First-principles data

Crystal	Symmetry	System	Functional	Remark	Result
interstitial Ir atom in fluorinated silicate glass (SiOF) containing 7% F	-	net charge 0, mean of the cells	r2SCAN meta-GGA	the glass is a bond-switching model	Bader charge of Ir at the highest-energy point of the migration path -0.05 e
tantalum nitride	P-6m2, #187	migration of the Ir interstitial	r2SCAN meta-GGA	-	net atomic charge of Ir from Bader analysis, lowest-energy state -1.02 e; local magnetic moment on Ir in the most stable configuration 0 μB; relaxation volume Ω_rel of the lowest-energy state 27.4 Å3; d_min(Ir-N) in the lowest-energy configuration 2.00 angstrom; d_min(Ir-Ta) in the lowest-energy configuration 2.37 angstrom
Ir atom dissolved interstitially in amorphous La2Si2O7	-	net charge 0, mean of the cells	r2SCAN meta-GGA	a learned potential made the glass	Q_Bader(Ir) at the initial minimum of the migration path -0.03 e; net magnetic moment (spin) before the hop 1 μB; nearest-neighbor distance of Ir in the initial state of migration 1.93 angstrom; distortion energy of the amorphous matrix in the initial state of migration 1.10 eV
Ir atom added to borophosphosilicate glass (3 B : 2 P : 14 Si)	-	q = 0, average of the lowest-energy sites of the cells	r2SCAN meta-GGA	the glass is a bond-switching model	atoms-in-molecules (AIM) charge on Ir 0.20 e; net spin magnetization 1 μB
molybdenum	Im-3m, #229	decohesion at a (100) layer of iridium atoms substituting for molybdenum, 2.52 Ir atoms/nm² (1 per 4 primitive in-plane cells), charge-neutral supercell, cleavage plane between atomic layers 1.58 Å apart, Ir in the crystal prior to cleavage	r2SCAN meta-GGA	r2SCAN probably overstates the clean faces' magnetism	partial charge on iridium from Bader analysis -1.37 e; nearest Ir–Mo separation 2.765 angstrom; sheet-normal dilatation -0.02 angstrom
an extra Ir atom in amorphous SiO2 with one OH group to six Si	-	charge +2, mean over cells' lowest sites	r2SCAN meta-GGA	the glass is a bond-switching model	atoms-in-molecules (AIM) charge on Ir 1.15 e; net spin magnetization 1 μB
niobium trialuminide	I4/mmm, #139	vacancy-mediated Ir diffusion, occupying the Al lattice site, associated with a missing Al atom	r2SCAN meta-GGA	-	Bader atomic charge of iridium in the transition-state configuration -2.41 e; local magnetic moment on Ir in the transition state 0 μB; relaxation volume at the saddle point -4.1 Å3; shortest Ir–Al separation in the transition-state geometry 2.56 angstrom; shortest Ir–Nb separation in the transition-state geometry 2.66 angstrom